{"formula": "H/Si(001)-(2×1) with ε∥ = +3.0%", "case": "reaction Si3H8(g) + H* → SiH3* + Si2H6(g) (exchange with a surface group; the molecule's Si atom gives one of its own H atoms to the leaving group, and takes the surface's) at a surface Si atom, 2.51 nm² slab cell", "xc": "ωB97M-V//r2SCAN+rVV10 with a CCSD(T) cluster correction", "remark": "not checked against measurements", "E_a (relative to the adsorbed state) [eV]": 2.02, "saddle-point energy relative to the separated reactants [eV]": 1.42, "ΔE‡_rev (adsorbed products) [eV]": 2.03, "overall activation energy, largest rise from any state to a later one, with desorption included [eV]": 2.02}
{"formula": "the intermediate in the aqueous cleavage of the Mo-O bond of MoO2(OH)-OMoO2OH (a cluster model of MoO3) by HF2⁻ with NH4⁺", "case": "3 further explicit waters, etchant at 1 mol/L, its parts already together, a path on which the metal first binds the new group; at this point: with the bond whole and a new group other than water on the metal", "xc": "B3LYP-D4/C-PCM", "Mo-O bond distance (bond to the leaving group) [Å]": 1.926, "new Mo–F bond length [Å]": 2.031, "new bond–leaving group bond angle [degrees]": 81}
{"formula": "transfer of one fluorine atom from adsorbed Mo(NH₃)F₄ to the Mo/N-terminated β-Mo₂N(001) surface to leave adsorbed Mo(NH₃)F₃", "xc": "harmonic transition-state theory on rev-vdW-DF2", "remark": "this method missed its lab check on barriers", "log10 of the forward rate coefficient in s⁻¹ at 200 °C": 1.6, "log10 of the forward rate coefficient in s⁻¹ at 300 °C": 3.5, "log10 of the forward rate coefficient in s⁻¹ at 400 °C": 4.9, "log10(k_rev/s⁻¹) at 300 °C, per site at unit coverages": 5.2}
{"formula": "6-atom nickel nucleus on the clean NiAl(110) surface", "case": "lowest-energy 3D or upright configuration", "xc": "r2SCAN+rVV10", "minimum Ni-Ni interatomic distance in the cluster [Å]": 2.31, "nearest-neighbour distance to surface Al [Å]": 2.29, "cluster net charge from Bader analysis [e]": -1.93, "Hirshfeld net spin population N↑ − N↓ of the cluster [Bohr magnetons]": 4.6, "energy to detach the cluster from the support with its shape held frozen (positive if bound) [eV]": 11.03}
{"formula": "an isolated pair of neutral Y and Os atoms", "case": "lowest electronic state found, relative to the separate atoms", "xc": "scalar-relativistic r2SCAN", "remark": "not checked against measurements", "interaction energy at a separation of 0.35 Å [eV]": 10001.9, "interaction energy at a separation of 0.4 Å [eV]": 6876.1, "interaction energy at a separation of 0.45 Å [eV]": 4831.0, "interaction energy at a separation of 0.5 Å [eV]": 3415.4, "interaction energy at a separation of 0.6 Å [eV]": 1807.8, "interaction energy at a separation of 0.7 Å [eV]": 1035.9}
{"formula": "deposition of MoSi₂(s) from Mo(CO)₆(g) and 2 SiH₂I₂(g), releasing 6 CO(g) and 4 HI(g)", "xc": "RPBE//rev-vdW-DF2", "remark": "this method missed its lab check, putting depositions too far uphill", "ΔE_rxn (electronic) [eV]": 5.60, "free energy of reaction, ΔG_r, at 200 °C and a partial pressure of 1 bar for each gas [eV]": 0.66, "free energy of reaction, ΔG_r, at 300 °C and a partial pressure of 1 bar for each gas [eV]": -0.27, "free energy of reaction, ΔG_r, at 400 °C and a partial pressure of 1 bar for each gas [eV]": -1.19}
{"formula": "wurtzite AlN", "sg": "P63mc", "case": "O on N's site next to a vacancy of Al, charge -1, spin 1/2, about C1 symmetry, nucleus: N with 3 Al at 1.86 to 1.88 Å, with the most spin", "xc": "PBEsol on HSE06 geometries", "isotropic ¹⁴N hfcc [MHz]": 19.0, "b(¹⁴N) in A∥ = a + 2b [MHz]": 27.2, "quadrupolar coupling constant C_Q for nitrogen-14 [MHz]": 3.77, "N↑ − N↓ in the atom's Voronoi cell [electrons]": 0.602}
{"formula": "amorphous SiO₂ on single-layer MoS₂", "case": "Si atom (bonded to 4 O at 1.60 to 1.69 Å; 1.7 Å from the defect's centre; 1.8 Å into the amorphous SiO2 from the interface) at an O dangling bond (backed by one Si) (charge +1; 0.3 Å into the amorphous SiO2 from the interface) in a stack", "xc": "r2SCAN ΔSCF on HSE06+D3(BJ) geometries", "remark": "atoms' shifts narrowly missed their lab check; one small model of the interface; atoms move off their sites; the frozen core made Si's shifts 12% too large in test molecules", "Si 2p chemical shift from the average binding energy in the bulk-like region of the amorphous SiO₂ in the absence of the defect [eV]": 0.64}
{"formula": "H interstitial in an amorphous Ga-Zn mixed oxide (Ga:Zn = 2:1 by moles of metal)", "case": "N = 168 atoms, sample 1", "xc": "HSE06 (relaxed in HSE06)", "remark": "a learned potential made the glass; not checked against measurements; the RPA puts such levels lower in energy", "+1/-1 charge-state transition level measured downward from the CBM (each charge at its preferred site, non-hydride configurations excluded at -1) [eV]": -0.07, "(+1/-1) charge transition level below the conduction band minimum, between the most stable site of each charge state [eV]": -0.06}
{"formula": "organosilicate glass (SiCOH) with CH3/Si = 1 (Si₂₂C₂₂O₃₃H₆₆ model)", "case": "reaction Si-O + NH3 → Si-NH2 + H-O of one molecule with one Si-O bond, reactant complex at a single typical site: bond length 1.62 Å, Si under attack with 3 O and 1 C neighbors, departing O with 2 Si neighbors and a bond angle of 150°", "xc": "r2SCAN+rVV10", "remark": "the glass is a bond-switching model", "QTAIM charge of the attacked Si center [e]": 3.16, "Bader charge of the leaving oxygen [e]": -1.65, "net atomic charge of the molecule's N from Bader analysis [e]": -1.17, "net atomic charge of the transferred H from Bader analysis [e]": 0.39}
{"formula": "alpha-quartz SiO2", "sg": "P3221", "case": "C on Si's site next to interstitial Cu, charge 0, spin 1/2, about C2 symmetry, nucleus: O with 2 Si at 1.61 Å, 3.14 Å from the atom with the most spin, mean of 2 alike", "xc": "DD-PBE0 on HSE06 geometries", "a_iso(¹⁷O) [MHz]": -0.91, "anisotropic ¹⁷O hyperfine coupling constant b (A∥ = a + 2b) [MHz]": -0.57, "quadrupolar coupling constant χ of oxygen-17 [MHz]": -5.54, "N↑ − N↓ in the atom's Voronoi cell [electrons]": 0.003}
{"formula": "electron-induced dipolar dissociation of gaseous CFI₂ into F⁻ and CI₂⁺", "xc": "ωB97M-V//ωB97X-D3(BJ)", "remark": "not checked against measurements", "0 K thermochemical limit for the reaction [eV]": 9.23}
{"formula": "Hf₀.₅Zr₀.₅O₂ with the monoclinic P21/c structure, Sr acceptors on 3.12% of the cation sublattice, O-site vacancies (1.56%) providing charge compensation", "case": "fully relaxed, single Zr₁₆Hf₁₅SrO₆₃ SQS", "xc": "HSE06 on r2SCAN+rVV10 geometries", "remark": "not checked against measurements", "energy relative to the polar orthorhombic Pca2_1 phase [meV per formula unit]": -52.4}
{"formula": "Si₂Cl₆* decomposition to SiCl₂SiCl₃* + Cl* on the Si termination of C49-TiSi₂(021) in the a < c < b cell setting", "xc": "rev-vdW-DF2", "remark": "not checked against measurements", "reaction energy with each species adsorbed separately [eV]": -1.21}
{"formula": "aqueous cleavage of the Si-O bond of Si(OH)-O at a corner of the prism Si6O9, on the edge between its two triangles, whose other corners bear H (a cluster model of SiO2) by F⁻", "case": "associative attack at 1 molar etchant, with 3 more water molecules included explicitly", "xc": "PBE0-D3(BJ)/SMD//B3LYP-D4", "remark": "this method missed its lab check", "ΔG‡ at 25 °C (maximum rise in G from the reactants or any prior minimum) [kJ mol⁻¹]": 63.4, "log10 of the pseudo-first-order Eyring rate constant per bond in s⁻¹ at 25 °C and 1 mol/L etchant": 1.7}
{"formula": "Si₃Ti₅", "sg": "P6₃/mcm", "case": "Ti-site Au, lowest-energy inequivalent site, rich limits bounded by the elemental phases or spontaneous vacancy formation, competing compounds not considered", "xc": "RPBE on r2SCAN geometries", "remark": "not checked against measurements", "Au impurity formation energy in the Ti-rich limit, referenced to bulk Au [eV]": 1.27, "Au impurity formation energy in the Si-rich limit, referenced to bulk Au [eV]": 0.07}
{"formula": "reaction BF(OH)₂(g) → B(OH)₂(g) + F(g)", "xc": "r2SCAN-D4//ωB97X-D3(BJ)", "remark": "not checked against measurements", "energy required to break the bond at T = 0 K [eV]": 7.04}
{"formula": "ferroelectric orthorhombic HfO₂", "case": "Hf-site Ta, M_tot = 0 μ_B at q = +1, M_tot = 1 μ_B at q = 0", "xc": "HISS", "remark": "such values missed their lab check", "reorganisation energy λ for q = +1, starting at the q = 0 equilibrium geometry [eV]": 1.04, "mean number of phonons emitted (Huang–Rhys factor) on relaxing in charge state +1 from the charge 0 geometry": 18, "effective vibrational quantum ħΩ at charge +1 along the generalized coordinate Q between charge states +1 and 0 [meV]": 50, "reorganisation energy λ for q = 0, starting at the q = +1 equilibrium geometry [eV]": 1.01, "mean number of phonons emitted (Huang–Rhys factor) on relaxing in charge state 0 from the charge +1 geometry": 18, "effective vibrational quantum ħΩ at charge 0 along the generalized coordinate Q between charge states +1 and 0 [meV]": 49}
{"formula": "clean W(110) surface", "case": "tetrakis(dimethylamido)hafnium adsorbed on a full inhibitor layer of HCOOH (bound by HCOOH → CHO2* + ½ H2; 7.4 per nm²), supercell area 1.48 nm², p_gas = 10 Pa", "xc": "transition-state theory on rev-vdW-DF2//r2SCAN+rVV10", "remark": "not checked against measurements; with estimated vibrations", "log10 of the equilibrium fractional coverage by the intact molecule at 250 °C, ignoring reactions": -9.4}
{"formula": "RuSi", "sg": "Pm-3m", "case": "off-center C on the Si site", "xc": "PBEsol", "remark": "not checked against measurements", "formation energy above that of the most favorable C site, at the Ru-rich extreme where the formation energy of a native defect falls to zero [eV]": 0.00, "formation energy above that of the most favorable C site, at the Si-rich extreme where the formation energy of a native defect falls to zero [eV]": 1.54, "defect formation energy relative to the lowest-energy C site, with chemical potentials halfway between their extremes [eV]": 0.00}
{"formula": "clean Co(0001) surface", "case": "reaction Hf(NMe2)4 → Hf(NMe2)3* + NMe2* (Hf(NMe2)4 = tetrakis(dimethylamido)hafnium) at a full inhibitor layer of acetylacetone (enol) (bound by Hacac → C5H7O2* + ½ H2; 2.7 per nm²), supercell area 1.47 nm², p_gas = 10 Pa", "xc": "transition-state theory on optB88-vdW//r2SCAN+rVV10", "remark": "not checked against measurements; a structure isn't fully relaxed; from a constrained structure, not a true saddle; with estimated vibrations", "lg(k/s⁻¹) for the reaction starting from the adsorbed state, 250 °C": -25.2}
{"formula": "amorphous Ga-Zn-O with Ga:Zn = 5:1", "case": "O atom (bonded to 3 Ga; 3.43 Å from the defect) at interstitial H (charge -1; as a hydroxyl; nearest metals Ga at 2.3 Å, Zn at 2.8 Å, Ga at 3.0 Å, Ga at 3.1 Å and Ga at 3.1 Å)", "xc": "LAK on r2SCAN geometries", "remark": "such values missed their lab check; a learned potential made the glass; metals trap two of the electrons, and in HSE06 such forms are almost never as stable as charge +1; the sign means little, as η is near 1", "¹⁷O quadrupolar coupling constant C_Q [MHz]": 3.81}
{"formula": "H at an interstitial site in amorphous In-Ga-Zn oxide (In:Ga:Zn = 10:1:1 at. ratio)", "case": "N = 177 atoms, sample 5", "xc": "HISS + transition-state theory with r2SCAN prefactors", "remark": "a learned potential made the glass; the activation energy is too high, to judge by measurements", "log D (base 10, D in cm²/s) for the +1 charge state at 100 °C": -22.8, "log D (base 10, D in cm²/s) for the +1 charge state at 200 °C": -18.1, "log D (base 10, D in cm²/s) for the +1 charge state at 300 °C": -15.1, "log D (base 10, D in cm²/s) for the +1 charge state at 400 °C": -12.9}
{"formula": "monoclinic O₂Zr", "case": "Zr-site Rh", "xc": "r2SCAN with HSE06 band edges", "remark": "less sure for a partly filled d or f shell; the host's gap may be too narrow", "(−3/−1) defect level above the top of the valence band [eV]": 4.00, "(−3/−1) defect level below the bottom of the conduction band [eV]": 1.21}
{"formula": "reaction Rh(EtCp)(CO)2* + O* → Rh(EtCp)(CO)* + CO2* on Rh(111)", "xc": "harmonic transition-state theory on r2SCAN+rVV10//rev-vdW-DF2", "remark": "the same calculation in rev-vdW-DF2 missed its lab check on barriers; the slab's lower magnetic state isn't used", "lg(k_f/s⁻¹) at 200 °C, site-normalised, unit coverages": -2.0, "lg(k_f/s⁻¹) at 300 °C, site-normalised, unit coverages": 0.6, "lg(k_f/s⁻¹) at 400 °C, site-normalised, unit coverages": 2.4, "log10(k_rev/s⁻¹) at 300 °C, per site at unit coverages": 3.1}
{"formula": "β-Ga₂O₃", "case": "Ga-site Li, 6-fold O-coordinated Ga site, mean distance 2.00 Å, total magnetic moment 1 μB for q = -1 and 0 μB for q = -2, metastable configuration for q = -1", "xc": "r²SCAN", "remark": "the host also self-traps holes; such energies were too low in their lab check", "classical (Franck-Condon) emission energy for radiative hole capture at charge -2 [eV]": 0.30, "E_abs for hole photoemission to the valence band from q = -1 (vertical) [eV]": 1.38}
{"formula": "the reaction MoOF4* + BH2* → MoOF3* + BH2F* on Mo(110)", "xc": "rev-vdW-DF2", "stretched Mo-F bond length in the TS geometry (bond breaking) [Å]": 2.31, "d_TS(F-B), forming bond [Å]": 2.03, "abs(ν_imag) at the TS, rigid slab [cm⁻¹]": 279, "Bader charge on the adsorbate in the transition state (net) [e]": -1.97, "change in forward activation energy on including zero-point energy [eV]": 0.01}
{"formula": "clean NiSi(010) slab (Miller indices referred to the Pnma cell with b shortest)", "case": "O atom (in OH; bonded to H, and to Si of the surface; donating an H bond to O) of reacted H2O2 (split into 2 × OH (on Si)), areal coverage of 0.89 per square nanometer", "xc": "RPBE ΔSCF on r2SCAN+rVV10 geometries", "remark": "its lab check passed, but had no case like this; the thin slab distorts; the surface is metastable, as it has a lower form; other products may be lower", "O 1s BE (vs. E_F, one-point calibration to experiment) [eV]": 531.15}
{"formula": "amorphous InGaZnO₄", "case": "In atom (neighbours O at 2.10, 2.13, 2.17, 2.20 and 2.28 Å; nearest metal Zn at 3.08 Å; 5.01 Å from the defect) at an O vacancy (charge +1; the missing O was bonded to 2 In and 1 Ga; nearest metals In at 1.7 Å, Ga at 1.9 Å, In at 2.3 Å, Ga at 3.7 Å and Ga at 3.7 Å)", "xc": "r²SCAN", "remark": "not checked against measurements; a learned potential made the glass; this method's Ga and In couplings were 30 to 70% too small in two measured radicals; the isotropic part lacks core polarization; this form is never the stable one in HSE06", "isotropic hyperfine constant A_iso of ¹¹⁵In [MHz]": 60.2, "principal hyperfine parameter A_ii of ¹¹⁵In (smallest in magnitude) [MHz]": 58.3, "principal value of A(¹¹⁵In) with the second-largest magnitude [MHz]": 58.4, "principal value of A(¹¹⁵In) with the largest magnitude [MHz]": 64.0}
{"formula": "the aqueous conversion of [SnCl(OH)4(H2O)]⁻ (octahedral, singlet) to [SnCl(OH)4]⁻ (trigonal bipyramidal, singlet)", "case": "balanced by liquid water", "xc": "PBE0-D3(BJ)/SMD//B3LYP-D4 with no outer waters", "remark": "not checked against measurements", "ΔG° at 25 °C [kJ mol⁻¹]": -12.2}
{"formula": "CClLa₂", "sg": "R-3m", "xc": "RPBE + Boltzmann transport with electron-phonon scattering", "remark": "the same calculation in r2SCAN missed its lab check", "ρ_ph along the a axis at 295 K [micro-ohm cm]": 38.2, "c-axis phonon-limited resistivity at 295 K [micro-ohm cm]": 322, "phonon-limited electrical resistivity at 295 K from the direction-averaged conductivity [micro-ohm cm]": 54.0, "λ_mfp at 295 K, from ρλ/ρ_e-ph [nm]": 4.11}
{"formula": "a free-standing (11-20) film of 16 cation layers cut from wurtzite (P63mc) GaN", "case": "bare", "xc": "r2SCAN+rVV10", "remark": "not checked against measurements", "surface formation energy (mean of both faces) [J/m2]": 2.19, "total energy with respect to the bulk wurtzite structure (space group P63mc) [meV per cation]": 244.7, "size of the vacuum-level shift from one face to the other [eV]": 0.01}